First-principles data

formula  symmetry  system  method  energy relative to the unstrained cell [meV/atom]  mean in-plane stress, positive in tension [GPa]
monoclinic In₂PAs  #6  +1% biaxial strain in the (001) plane, other dimensions held  GFN1-xTB (tight binding)  2.279  1.304